Computed values

With DFT-PBEsol, we obtain for Al₂NP (space group No. 31) (+2% (001) biaxial strain, out-of-plane dimension fixed) (remark: doubtful: the gap is so narrow that the bands may be crossed or inverted) a computed band gap of 0.1 eV.
Calculations on KCu3O2 (space group P-3m1) with DFT-r2SCAN yield a conduction-band effective mass of 1.15 mₑ.
Calculations on Li2PdH6 (space group Fm-3m) with DFT (LDA) yield an elastic modulus C44 of 33.38 GPa, a Poisson's ratio from the Hill-averaged bulk and shear moduli of 0.194, an isotropic aggregate VP of 4.914 km/s, a polycrystalline transverse sound velocity of 3.029 km/s and a Debye characteristic temperature from elastic data of 508.0 K.
With SevenNet-l3i5 (machine-learned potential), we obtain for Bi₂Au₃Rb₂Cs (space group No. 166) an E_f of -0.4 eV/atom.